DFT results

* Th<sub>2</sub>MgGa<sub>2</sub>(201) surface (space group P4/mbm): DFT (r2SCAN) work function φ 3.7 eV
* Cu2ZnSnTe2Se2 (space group C2): hybrid DFT (HSE06) calculated band gap 0.7 eV